DFT results

According to r2SCAN, AlGa2Ni4Gd (R-3m, No. 166) has a calculated bandgap of 0.00 eV.
At the PBEsol level, HgKSe (C2/m, No. 12) (on the lattice of KHgS) shows a calculated bandgap of 0.91 eV.
According to HSE06, Bi3Ca7O2 (I4/mmm, No. 139) has a calculated bandgap of 0.00 eV.
At the PBE0-1/3 level, Sn2Ca4S3O5 (Pm, No. 6) (+0.5% biaxial strain in the (001) plane) shows a calculated bandgap of 3.19 eV.
At the rVV10 level, C2Cl2FNS (P2_12_12_1, No. 19) (+3.6% biaxial strain in the (001) plane, other dimensions held) shows a calculated bandgap of 3.49 eV.
At the HSE06 level, Nb4Hf3N7 (C2/m, No. 12) shows a calculated bandgap of 0.00 eV.
According to HSE12, GaV2C (P6_3/mmc, No. 194) (+2% biaxial strain in the (0001) plane, other dimensions held) has a calculated bandgap of 0.00 eV.
At the HSE06+D3 level, C3H8ClNO4 (P2_1/c, No. 14) (at 2 GPa) shows a calculated bandgap of 8.38 eV.
According to PBEsol, SnBeLi2 (F-43m, No. 216) has a calculated bandgap of 0.00 eV.
At the HSE06 level, Zr2Si (I4/mcm) (-2.4% uniaxial strain along [110]) shows a calculated bandgap of 0.00 eV. When unstrained Zr2Si (tetragonal, I4/mcm) is measured, the band gap is 0 eV (metallic, no gap).
At the HSE06 level, Cu4AuEr (F-43m, No. 216) shows a calculated bandgap of 0.00 eV.
At the HSE06+D3(BJ) level, C4H4GaI3N2 (P-1, No. 2) (+0.8% biaxial strain in the (001) plane) shows a calculated bandgap of 3.33 eV.